gas-phase insertion reaction of SiF₂ with SiH(CH₃)₃ giving CH₃Si(CH₃)₂SiHF₂; ωB97X-D3(BJ); r(Si···H) in the product (cleaved bond) 3.29 Å; Mayer bond order of the broken Si-H bond in the product 0.00; Si-Si distance (new bond in the product) 2.33 Å; Si-Si Mayer bond order (new bond in the product) 0.91; length of the newly formed Si–H bond in the product 1.49 Å; Mayer bond order (MBO) of the newly formed Si–H bond in the product 0.93
first transition state in the aqueous oxidation of the Si-H bond of Si(OH)-H on an edge of a ten-atom cage cut from silicon and capped with H, as on a (100) face (a cluster model of silicon) by ClO⁻, 3 further explicit waters, etchant at 1 mol/L, multistep oxidation; at this point: Si-O forms; B3LYP-D4/C-PCM; interatomic distance r(Si-H) for the bond to the departing group 1.484 Å; imaginary frequency magnitude 74 cm^-1; d(Si–O) of the forming bond 2.068 Å; angle between the incoming and leaving groups at the reaction center 82 deg
the second transition state in the aqueous oxidation of the Si-H bond of Si(SiH3)3-H (a cluster model of silicon) by H2O2, 4 further explicit waters, etchant at 1 mol/L, multistep oxidation; at this point: H-O forms, Si-H breaks and O-O breaks; B3LYP-D4/C-PCM; interatomic distance r(Si-H) for the bond to the departing group 1.548 Å; imaginary frequency magnitude 552 cm^-1
intermediate in the aqueous cleavage of the Si-H bond of Si(GeH3)3-H (a cluster model of SiGe) by water (helped by NH3), 3 further explicit waters, etchant at 1 mol/L, associative path; at this point: adduct; B3LYP-D4/C-PCM; interatomic distance r(Si-H) for the bond to the departing group 1.492 Å; Si–O distance to the incoming group 1.848 Å; new bond–leaving group bond angle 92 deg
first transition state in the aqueous cleavage of the Si-H bond of Si-H at a corner of a ten-atom cage cut from silicon and capped with H, as on a (111) face (a cluster model of silicon) by water (helped by H3PO4), 3 further explicit waters, etchant at 1 mol/L, associative path; at this point: Si-O forms and H transfer; B3LYP-D4/C-PCM; interatomic distance r(Si-H) for the bond to the departing group 1.569 Å; imaginary frequency magnitude 401 cm^-1; d(Si–O) of the forming bond 1.807 Å; angle between the incoming and leaving groups at the reaction center 81 deg
product complex of the gas-phase ligand exchange SiH(N(CH3)2)3 + Zn(C2H5)2 → Si(CH2CH3)(N(CH3)2)3 + ZnH(C2H5), singlet state; ωB97X-D3(BJ); silicon–hydrogen distance for the bond that the reaction cleaves 3.28 Å; Mayer bond order of the reaction's scissile Si–H bond 0.02; zinc–carbon distance for the bond that the reaction cleaves 3.81 Å; Mayer bond order of the reaction's scissile Zn–C bond 0.00; d(Si–C) for the bond formed by the reaction 1.87 Å; MBO of the Si–C bond that forms in the reaction 1.18
metathesis reaction SiHCl₃ + SiH₄ → SiH₂Cl₂ + SiH₃Cl in the gas phase; ωB97X-D3(BJ); length of the newly formed Si–H bond in the first product 1.47 Å; Mayer bond order between the newly bonded Si and H atoms in the first product 0.94; Hirshfeld charge of Si in the first product 0.35 e; Si-Cl distance (new bond, second product) 2.05 Å; Mayer bond index for the Si-Cl bond formed in the second product 1.13; Hirshfeld charge on Si in the second product 0.34 e
the fourth transition state in the aqueous cleavage of the Si-H bond of SiH2(NH2)-H (a cluster model of hydrogen-rich nitride or polysilazane) by F⁻, 3 further explicit waters, etchant at 1 mol/L, associative path; at this point: Si-H breaks; B3LYP-D4/C-PCM; interatomic distance r(Si-H) for the bond to the departing group 2.314 Å; imaginary frequency magnitude 390 cm^-1
transition state of the gas-phase silylation MoHCp(CO)3 + Si2H6 → Mo(SiH3)Cp(CO)3 + SiH4, on the S = 0 spin surface; ωB97X-D3(BJ); bond-forming Si···H distance 1.61 Å; BO_Mayer(Si–H) of the forming bond 0.49
first transition state in the aqueous oxidation of the Si-H bond of SiH2(SiH3)-H (a cluster model of silicon) by H2O2 with HF, 3 further explicit waters, etchant at 1 mol/L, its parts already together, multistep oxidation; at this point: Si-F forms and 2 H transfers; B3LYP-D4/C-PCM; interatomic distance r(Si-H) for the bond to the departing group 1.482 Å; imaginary frequency magnitude 151 cm^-1; d(Si–F) of the forming bond 2.221 Å; angle between the incoming and leaving groups at the reaction center 80 deg
first transition state in the aqueous cleavage of the Si-H bond of SiH(CH3)2-H (a cluster model of hydrogen-rich SiC or SiCO) by F⁻, 3 further explicit waters, etchant at 1 mol/L, associative path; at this point: Si-F forms; B3LYP-D4/C-PCM; interatomic distance r(Si-H) for the bond to the departing group 1.558 Å; imaginary frequency magnitude 114 cm^-1; d(Si–F) of the forming bond 2.188 Å; angle between the incoming and leaving groups at the reaction center 172 deg
Ru [P6₃/mmc], substitutional-interstitial Si-H pair (Si on the Ru site), supercell size: 96 sites; r2SCAN; distance between the silicon and hydrogen atoms in the most energetically favorable arrangement found 3.30 Å
intermediate in the aqueous cleavage of the Si-H bond of Si(SiH3)3-H (a cluster model of silicon) by OH⁻, 1 further explicit water, etchant at 1 mol/L, associative path; at this point: adduct; B3LYP-D4/C-PCM; interatomic distance r(Si-H) for the bond to the departing group 1.491 Å; Si–O distance to the incoming group 1.779 Å; new bond–leaving group bond angle 97 deg
first transition state in the aqueous oxidation of the Si-H bond of Si(OSiH3)(SiH3)2-H (a cluster model of silicon's native oxide) by peracetic acid with HF, 3 further explicit waters, etchant at 1 mol/L, its parts already together, multistep oxidation; at this point: Si-O forms and 3 H transfers; B3LYP-D4/C-PCM; interatomic distance r(Si-H) for the bond to the departing group 1.538 Å; imaginary frequency magnitude 72 cm^-1; d(Si–O) of the forming bond 2.126 Å; angle between the incoming and leaving groups at the reaction center 173 deg
gas-phase addition reaction Ir[MeC(NMe)2](CO)₂ + SiH₂Cl₂ → IrH[MeC(NMe)2](SiHCl₂)(CO)₂, Me-amd: N,N'-dimethylacetamidinate; ωB97X-D3(BJ); r(Si···H) in the product (cleaved bond) 2.61 Å; Mayer bond order of the broken Si-H bond in the product 0.09; length of the newly formed Ir–Si bond in the product 2.35 Å; Mayer bond order (MBO) of the newly formed Ir–Si bond in the product 0.86; length of the newly formed Ir–H bond in the product 1.60 Å; Mayer bond order (MBO) of the newly formed Ir–H bond in the product 0.82
intermediate in the aqueous cleavage of the Si-H bond of Si(SiH3)(OH)2-H (a cluster model of silicon) by HF2⁻ with NH4⁺, 3 further explicit waters, etchant at 1 mol/L, its parts already together, associative path; at this point: adduct; B3LYP-D4/C-PCM; interatomic distance r(Si-H) for the bond to the departing group 1.485 Å; Si–F distance to the incoming group 1.851 Å; new bond–leaving group bond angle 86 deg